{"formula": "CaPd2Ag", "sg": "I4/mmm", "case": "(112) surface", "xc": "r²SCAN", "surface energy [J/m2]": 1.05}
{"formula": "(100)-oriented Ag₂CdSiTe₂Se₂ surface", "sg": "C2", "xc": "r2SCAN+rVV10", "surface energy [J/m2]": 0.34}
{"formula": "(041)-oriented intermetallic CaCuIn₂ surface", "sg": "Cmcm", "xc": "r²SCAN", "surface energy [J/m2]": 0.81}
{"formula": "ZrSn2F8", "sg": "C2/m", "case": "(201) surface", "xc": "r2SCAN+rVV10", "surface energy [J/m2]": 0.21}
{"formula": "Hg₂BeTe₃ (mercury beryllium telluride)", "sg": "Cmc2₁", "case": "(010) surface plane", "xc": "r²SCAN", "surface energy [J/m2]": 0.18}
{"formula": "Sr₂Pd₂Sb (strontium palladium antimonide)", "sg": "C2/c", "case": "(112̄) surface plane", "xc": "r²SCAN", "surface energy [J/m2]": 0.73}
{"formula": "In₂S₅ (indium sulfide)", "sg": "C2/m", "case": "(110) surface plane", "xc": "r2SCAN+rVV10", "remark": "perhaps lowered by a distortion", "surface energy [J/m2]": 0.23}
{"formula": "(110)-oriented half-Heusler YNiSb surface", "case": "spin-restricted", "xc": "r2SCAN+rVV10", "surface energy [J/m2]": 1.56}
{"formula": "La₃BiO₂ (lanthanum bismuth oxide)", "sg": "I4/mmm", "case": "(105) surface plane", "xc": "r²SCAN", "surface energy [J/m2]": 0.71}
{"formula": "(401̄)-oriented Cu₃Ga₃Te₄Se₂ surface", "sg": "C2", "xc": "r2SCAN+rVV10", "surface energy [J/m2]": 0.56}
{"formula": "Ga2SbSe", "sg": "P4/mmm", "case": "(110) surface", "xc": "r2SCAN+rVV10", "surface energy [J/m2]": 0.40}
{"formula": "(103)-oriented ReCd₇In₁₆Ge₈As₃₂ surface", "sg": "I4̄2m", "xc": "r2SCAN+rVV10", "surface energy [J/m2]": 0.77}
{"formula": "LaNi4Si", "sg": "Cmmm", "case": "(110) surface, no spin", "xc": "r²SCAN", "surface energy [J/m2]": 1.65}
{"formula": "(010)-oriented beta-K2SO4-type Rb₂MoO₄ surface", "xc": "r2SCAN+rVV10", "surface energy [J/m2]": 0.36}
{"formula": "(213̄1)-oriented LiNbO3-type MgTiO₃ surface", "xc": "r²SCAN", "surface energy [J/m2]": 1.69}
{"formula": "(101̄)-oriented intermetallic IrIn surface", "sg": "C2/m", "xc": "r²SCAN", "surface energy [J/m2]": 1.39}
{"formula": "HgNi₂O₄ (mercury nickel oxide)", "sg": "I4₁/amd", "case": "(110) surface plane", "xc": "r2SCAN+U+rVV10", "remark": "perhaps lowered by a distortion", "surface energy [J/m2]": 1.12}
{"formula": "(010)-oriented Cu₂CdSiTeSe₃ surface", "sg": "Cm", "xc": "r²SCAN", "surface energy [J/m2]": 0.49}
{"formula": "Nb4GaC3", "sg": "P63/mmc", "case": "(10-10) surface", "xc": "r²SCAN", "surface energy [J/m2]": 2.21}
{"formula": "CsAlSe2", "sg": "C2/c", "case": "(001) surface", "xc": "r2SCAN+rVV10", "surface energy [J/m2]": 0.28}
{"formula": "(110)-oriented intermetallic ScAg₂ surface", "sg": "I4/mmm", "xc": "r2SCAN+rVV10", "surface energy [J/m2]": 1.45}
{"formula": "Mo₂Ga₂C (molybdenum gallium carbide)", "sg": "P6₃/mmc", "case": "(101̄1) surface plane", "xc": "r²SCAN", "surface energy [J/m2]": 1.75}
{"formula": "Hg₂MoO₃(SeO₃)", "sg": "Pbcm", "case": "(100) surface plane", "xc": "r²SCAN", "surface energy [J/m2]": 0.32}
{"formula": "Zr5Al3", "sg": "I4/mcm", "case": "(210) surface", "xc": "r²SCAN", "surface energy [J/m2]": 1.88}